Simulation summary

compound & space group & method & band gap at 300 K, with r2SCAN's phonons [eV] \\
\hline
lithium niobite (LiNbO$_2$) & P6$_3$/mmc & HSE06's gap, shifted by Allen-Heine-Cardona theory (r²SCAN) and a learned potential's expansion (of a structure that only it relaxed) & 2.08 \\